r²SCAN run on CaNiZn11 in C2/m finished: ε2^inter(0.5 eV) = 147, ε2^inter(0.75 eV) = 68, ε2^inter(1 eV) = 40, ε2^inter(1.25 eV) = 30, ε2^inter(1.5 eV) = 25, ε2^inter(2 eV) = 24
r²SCAN run on LaPd4Au2 in I4/mmm finished: ε2^inter(3 eV) = 15, ε2^inter(5 eV) = 6.6
r²SCAN run on tetragonal La2Ir4CuAs3 in P-4m2 finished: ε2^inter(3 eV) = 14, ε2^inter(5 eV) = 9.4
r²SCAN run on hexagonal CaPt2Zn3 in P6/mmm finished: ε2^inter(0.5 eV) = 101, ε2^inter(0.75 eV) = 48, ε2^inter(1 eV) = 27, ε2^inter(1.25 eV) = 24, ε2^inter(1.5 eV) = 17, ε2^inter(2 eV) = 9.7
r²SCAN run on cubic MnRhIrAl in F-43m finished: ε2^inter(0.5 eV) = 29, ε2^inter(0.75 eV) = 28, ε2^inter(1 eV) = 26, ε2^inter(1.25 eV) = 22, ε2^inter(1.5 eV) = 22, ε2^inter(2 eV) = 20
r²SCAN run on Ti3Zn2Ga4 in C2/m finished: ε2^inter(0.5 eV) = 40, ε2^inter(0.75 eV) = 33, ε2^inter(1 eV) = 28, ε2^inter(1.25 eV) = 25, ε2^inter(1.5 eV) = 20, ε2^inter(2 eV) = 15
r²SCAN run on orthorhombic Y2Cu3Ga in Imm2 finished: ε2^inter(3 eV) = 6.0, ε2^inter(5 eV) = 6.6
r²SCAN run on orthorhombic CeCoCd in Cmcm finished: ε2^inter(3 eV) = 20, ε2^inter(5 eV) = 6.1
r2SCAN+rVV10 run on tetragonal LaBiS in P4/nmm finished: ε2^inter(0.5 eV) = 14, ε2^inter(0.75 eV) = 12, ε2^inter(1 eV) = 5.1, ε2^inter(1.25 eV) = 3.7, ε2^inter(1.5 eV) = 3.3, ε2^inter(2 eV) = 5.6
r²SCAN run on tetragonal FePd5Zn4 in P4/mmm finished: ε2^inter(0.5 eV) = 53, ε2^inter(0.75 eV) = 53, ε2^inter(1 eV) = 29, ε2^inter(1.25 eV) = 19, ε2^inter(1.5 eV) = 15, ε2^inter(2 eV) = 12
r²SCAN run on tetragonal URh2Ge2 in I4/mmm finished: ε2^inter(0.5 eV) = 45, ε2^inter(0.75 eV) = 44, ε2^inter(1 eV) = 40, ε2^inter(1.25 eV) = 28, ε2^inter(1.5 eV) = 28, ε2^inter(2 eV) = 17
r²SCAN run on Ca3Cu3Si in C2/m finished: ε2^inter(3 eV) = 6.2, ε2^inter(5 eV) = 4.4
r²SCAN run on hexagonal Sc2Ni in P-62m finished: ε2^inter(0.5 eV) = 32, ε2^inter(0.75 eV) = 16, ε2^inter(1 eV) = 19, ε2^inter(1.25 eV) = 29, ε2^inter(1.5 eV) = 22, ε2^inter(2 eV) = 16
r²SCAN run on orthorhombic CaPd5As2 in Immm finished: ε2^inter(3 eV) = 8.8, ε2^inter(5 eV) = 5.3
r²SCAN run on tetragonal BaRhIrAs2 in I-4m2 finished: ε2^inter(3 eV) = 11, ε2^inter(5 eV) = 7.1
r²SCAN run on hexagonal YRh2 in P63/mmc finished: ε2^inter(0.5 eV) = 94, ε2^inter(0.75 eV) = 86, ε2^inter(1 eV) = 58, ε2^inter(1.25 eV) = 42, ε2^inter(1.5 eV) = 35, ε2^inter(2 eV) = 30
r²SCAN run on monoclinic Sc4GeTe2S in P2/m finished: ε2^inter(0.5 eV) = 12, ε2^inter(0.75 eV) = 7.0, ε2^inter(1 eV) = 4.7, ε2^inter(1.25 eV) = 8.9, ε2^inter(1.5 eV) = 13, ε2^inter(2 eV) = 11
r²SCAN run on orthorhombic Sr3Mg3Ga8 in Immm finished: ε2^inter(3 eV) = 17, ε2^inter(5 eV) = 4.1
r²SCAN run on monoclinic ZnGa4Bi in C2/m finished: ε2^inter(3 eV) = 20, ε2^inter(5 eV) = 4.1
r²SCAN run on orthorhombic ScFeRu in Imma finished: ε2^inter(0.5 eV) = 56, ε2^inter(0.75 eV) = 53, ε2^inter(1 eV) = 51, ε2^inter(1.25 eV) = 45, ε2^inter(1.5 eV) = 36, ε2^inter(2 eV) = 25
r²SCAN run on orthorhombic ErNiGe2 in Cmcm finished: ε2^inter(3 eV) = 13, ε2^inter(5 eV) = 11
r²SCAN run on monoclinic Ba4Pd2Ag5 in P2/m finished: ε2^inter(3 eV) = 7.4, ε2^inter(5 eV) = 3.4
r²SCAN run on BaLa2Mg in P4mm finished: ε2^inter(0.5 eV) = 76, ε2^inter(0.75 eV) = 62, ε2^inter(1 eV) = 43, ε2^inter(1.25 eV) = 29, ε2^inter(1.5 eV) = 22, ε2^inter(2 eV) = 15
r²SCAN run on Y3Ir2PdIn3 in P-62m finished: ε2^inter(0.5 eV) = 59, ε2^inter(0.75 eV) = 50, ε2^inter(1 eV) = 34, ε2^inter(1.25 eV) = 27, ε2^inter(1.5 eV) = 21, ε2^inter(2 eV) = 14
r²SCAN run on trigonal Ti6Sb2N in P-3m1 finished: ε2^inter(0.5 eV) = 78, ε2^inter(0.75 eV) = 48, ε2^inter(1 eV) = 33, ε2^inter(1.25 eV) = 33, ε2^inter(1.5 eV) = 27, ε2^inter(2 eV) = 18
r²SCAN run on tetragonal Ti2RhPd in P4/mmm finished: ε2^inter(3 eV) = 16, ε2^inter(5 eV) = 11
r²SCAN run on orthorhombic Sr3InAlSn2 in Imm2 finished: ε2^inter(3 eV) = 12, ε2^inter(5 eV) = 5.1
r²SCAN run on orthorhombic Sc2ZnS in Cmcm finished: ε2^inter(0.5 eV) = 50, ε2^inter(0.75 eV) = 57, ε2^inter(1 eV) = 31, ε2^inter(1.25 eV) = 22, ε2^inter(1.5 eV) = 16, ε2^inter(2 eV) = 8.3
r²SCAN run on tetragonal Ni2As in P4/nmm finished: ε2^inter(0.5 eV) = 43, ε2^inter(0.75 eV) = 35, ε2^inter(1 eV) = 23, ε2^inter(1.25 eV) = 23, ε2^inter(1.5 eV) = 21, ε2^inter(2 eV) = 15
r²SCAN run on rhombohedral BaSr3Al8 in R3m finished: ε2^inter(3 eV) = 11, ε2^inter(5 eV) = 4.8
r²SCAN run on rhombohedral Sc4HfN4 in R-3m finished: ε2^inter(3 eV) = 2.2, ε2^inter(5 eV) = 6.4
r²SCAN run on Mo2Rh6Pt in Fmmm finished: ε2^inter(0.5 eV) = 174, ε2^inter(0.75 eV) = 118, ε2^inter(1 eV) = 90, ε2^inter(1.25 eV) = 75, ε2^inter(1.5 eV) = 58, ε2^inter(2 eV) = 45